DFT results

## cubic Cs1 O1 Rb1 [F4̄3m]
SevenNet-0 (machine-learned potential) results
mean atomic volume: 29.9 Å3/atom

## AlInGa4P4Sb2 [C2]
HSE06 results
mean atomic volume: 23.9 Å3/atom

## rhombohedral O8 Se2 Sn1 Tl2 [R3̄m]
r²SCAN results
density ρ: 6.364 g/cc
⟨dNN⟩: 1.871 Å
a-axis length: 5.749 Å
unit-cell edge length c: 22.25 Å
mean distance d_avg of the 6 nearest atoms from the Sn site: 2.587 Å

## tetragonal H1 Li1 Pd1 [P4/mmm]
PET-OMat-S (machine-learned potential) results
mean atomic volume: 10.3 Å3/atom

## monoclinic Ba2 C1 I2 N2 [C2/m]
PBE0 results
calculated minimum vertical band gap: 5.682 eV

## Cu2CrS4 [P-42m], +2% biaxial strain in the (001) plane, other dimensions held
rVV10 results
strain-induced change in total energy: 6.012 meV per atom
mean in-plane stress σ∥ (positive = tensile): 2.247 GPa

## rhombohedral Au3 Rb1 Si1 [R3m], (112̄0) biaxial strain, ε∥ = +1.5%, ε⊥ = 0
N12 results
lowest optical-branch frequency at the BZ center (negative for an imaginary mode): 35.94 1/cm

## rhombohedral Al6 As3 Ga1 P4 [R3m]
PET-OMat-S (machine-learned potential) results
lowest optical-branch frequency at the BZ center (negative for an imaginary mode): 44.38 1/cm